| Compound | Case | Theory | Mean Bader charge on Ca atoms [e] | Mean Bader charge on Hf atoms [e] | Mean Bader charge on Zr atoms [e] | Mean Bader charge on O atoms [e] |
|---|---|---|---|---|---|---|
| polar Pca2₁ Hf₀.₅Zr₀.₅O₂ containing Ca on 3.12% of cation sites together with compensating O-site vacancies on 1.56% of O sites | Zr₁₆Hf₁₅CaO₆₃ SQS supercell, one configuration, matched to the polar phase's (111) plane at -2% biaxial strain, own lowest-energy orientation | r²SCAN+rVV10 | 1.57 | 2.72 | 2.68 | -1.35 |